Simulation summary

hybrid DFT (HSE06) run on Ba₂LaFeO₆ (space group Fm3̄m, #225) (remark: not the ground state; doubtful: two programs disagree under PBEsol) finished: theoretical bandgap energy = 2.20 eV
WC run on LiFeF₄ (space group Cmmm, #65), ε_[100] = +1.6%, uniaxial finished: maximum local spin moment = 4.053 μB